Computed values

1. BaLa2PbO6 (barium lanthanum lead oxide) in R-3: DFT-LDA calculated Eg 2.25 eV
2. NbSe7TeW3 in P3m1, uniaxially strained by -3% along [1-100]: GFN1-xTB (tight binding) calculated Eg 0.00 eV
3. Ti-Ag-Ga compound TiAgGa in P63/mmc, +1% (0001) biaxial strain: DFT (PBEsol) calculated Eg 0.00 eV
4. aluminium sulphide (Al2S3) in C2/c: PBE0 calculated Eg 2.50 eV [expt.: Al2S3 (wurtzite): band gap = 4.1 eV (298 K)]
5. CdGa2SiAs4 in I-42m: hybrid DFT (HSE06) calculated Eg 1.18 eV
6. indium monoantimonide (InSb) in C2/m: DFT-LDA calculated Eg 0.00 eV [expt.: InSb (sphalerite, F-43m): band gap = 0.18 eV (at Γ)]
7. C6H4F8N2O6 in P-1: DFT-LDA calculated Eg 4.23 eV
8. Cu2SnBi in P3m1: optB88-vdW calculated Eg 0.00 eV
9. KNaTa2O6 (potassium sodium tantalum oxide) in Amm2, under 5 GPa: DFT (PBEsol) calculated Eg 2.20 eV
10. NaScAs2O7 in C2, +2% biaxial strain in the (001) plane, other dimensions held: BLYP calculated Eg 2.68 eV
11. Ca3NP2Y in Immm, uniaxially strained by +0.75% along [001]: vdW-DF-cx calculated Eg 0.53 eV
12. GeSi5 in Fmm2: hybrid DFT (HSE06) calculated Eg 0.73 eV
13. Ba2PtNi3 in R-3m: hybrid DFT (HSE06) calculated Eg 0.00 eV
14. molybdenum mononitride (MoN) in I4/mmm, with the lattice vectors of CrN: WC calculated Eg 0.00 eV [expt.: unstrained MoN (phase not stated): band gap = 0 eV (a metal, no gap)]
15. vanadium(IV) fluoride (VF4) in P21/c, opposite spins on successive (001) layers: HSE06+D3(BJ) calculated Eg 4.01 eV
16. SrCu2Se4 (strontium copper selenide) in I41/a: hybrid DFT (HSE06) calculated Eg 0.00 eV